Calculated properties

Within HSE06, Pb2Fe2OS2F2 (I4/mmm) (remark: doubtful) is found to have a calculated bandgap of 1.61 eV.
Within LDA, Fe6Co4NiPt (C2/m) is found to have a near-Fermi-level density of states (DOS, window half-width ≈ 0.4 eV) of 1.155 states/eV per atom, an electron spin polarization in an energy window around E$_{F}$ of -49.58 % and a largest local magnetic moment (spin contribution) of 2.598 μ_B.
Within MS2, CaAl$_{2}$O$_{4}$ (calcium aluminum oxide) (P6$_{3}$22, #182) is found to have a harmonic average of the effective mass of holes over crystal directions of 2.058 m_0.
Within PBEsol, AsGa$_{4}$NP$_{2}$ (Pmm2, #25) (with the lattice vectors of Ga$_{4}$NP$_{2}$Sb) (remark: without LO-TO splitting) is found to have a highest optical phonon frequency at Γ of 430 cm^-1.
NaInTe$_{2}$ (sodium indium telluride) (P$\bar{3}$m1, #164) was studied in r2SCAN, where its mean phonon thermal conductivity κ$_{ph}$ at a temperature of 300 K equals 1.063 W/m·K, its κ$_{lat}$ ⊥ c at room temperature equals 1.249 W/m·K, its lattice thermal conductivity κ$_{L}$ along c at room temperature equals 0.691 W/m·K and its isotropic average of the lattice thermal conductivity tensor at room temperature in the absence of isotopic disorder equals 1.066 W/m·K.
Within r²SCAN+D3(BJ), RbLiTeCl6 (P312) is found to have a calculated bandgap of 3.34 eV.
LaPtGa3 (I4mm) was studied in r²SCAN+SOC, where its V/N equals 20.0 Å3/atom.
Within PBEsol, the Hf-Cu-Pd-Al compound Hf$_{2}$CuPdAl$_{2}$ (C2/m, #12) is found to have a B$_{0}$ of 147 GPa.
Ti$_{2}$NbB$_{2}$ (titanium niobium boride) (P4/mbm, #127) (with the lattice vectors of Ti$_{2}$VB$_{2}$) was studied in r2SCAN, where its near-Fermi-level density of states (DOS, window half-width ≈ 0.2 eV) equals 0.781 states/eV per atom.
the Mg-Pt-Pd compound MgPtPd$_{2}$ (P4/mmm, #123) ((001) biaxial strain, ε = +1%) was studied in HSE12s, where its near-Fermi-level density of states (DOS, window half-width ≈ 0.2 eV) equals 0.564 states/eV per atom, its Fermi-surface average of v$_{F}$ equals 5.592 10⁵ m/s, its energy difference ΔE with respect to the unstrained lattice equals 0.918 meV atom⁻¹ and its avg. in-plane stress (+ = tension) equals 0.854 GPa.
antiperovskite OPbSr$_{3}$ (Pm$\bar{3}$m, #221) ((110) in-plane biaxial strain of +2%, no out-of-plane cell relaxation) was studied in PBEsol (remark: without LO-TO splitting), where its highest optical phonon frequency at Γ equals 227 cm^-1.
SrMg$_{3}$S$_{4}$ (strontium magnesium sulfide) (P4/mmm, #123) was studied in HSE06, where its enthalpy of formation equals -1.62 eV per atom.
the Mg-Y-Au-Ga compound MgYAuGa (F$\bar{4}$3m, #216) was studied in r²SCAN+SOC, where its V/N equals 20.3 Å3/atom.
Within HSE06, Y2IrSi2 (P4/mbm) is found to have an enthalpy of formation of -1.08 eV per atom.
Within rVV10, In2Al2Te5S (Cm) is found to have a V/N of 32.3 Å3/atom.
Within HISS+SOC, the Ti-Ni compound TiNi$_{3}$ (Fmmm, #69) is found to have a calculated bandgap of 0.00 eV.
ScMoN$_{3}$ (scandium molybdenum nitride) (Cmcm, #63) (with the lattice vectors of YMoN$_{3}$) was studied in PBEsol (remark: without LO-TO splitting), where its highest optical phonon frequency at Γ equals 859 cm^-1.
Within LDA, AlAsCdS (R3m, #160) (with the lattice vectors of CdGaAsS) is found to have a calculated lowest direct bandgap of 1.133 eV.
the Ta-Co compound TaCo$_{3}$ (Pmmn, #59) was studied in MACE-MPA-0 (machine-learned potential), where its enthalpy of formation equals -0.15 eV per atom.
B$_{2}$F$_{10}$Li$_{3}$Na (C2/m, #12) ((001) biaxial strain, ε = +0.5%) was studied in PET-OMat-S (machine-learned potential), where its V/N equals 11.4 Å3/atom.
Rb$_{2}$KTcO$_{4}$ (rubidium potassium technetium oxide) (I$\bar{4}$, #82) (pressure: 7.5 GPa) was studied in r2SCAN, where its calculated bandgap equals 1.23 eV.
Zr3S2Te4 (P3m1) was studied in rVV10, where its B$_{0}$ equals 32 GPa.
Within LDA, the Ti-Nb-Mo-Ru compound TiNbMoRu (F$\bar{4}$3m, #216) is found to have a near-Fermi-level density of states (DOS, window half-width ≈ 0.2 eV) of 0.775 states/eV per atom and a Fermi-surface average of v$_{F}$ of 4.079 10⁵ m/s.
Within TPSSh, Ba2LaRuO6 (P-1, triclinic) (-0.5% biaxial strain in the (100) plane) (remark: not the ground state) is found to have a calculated bandgap of 1.46 eV.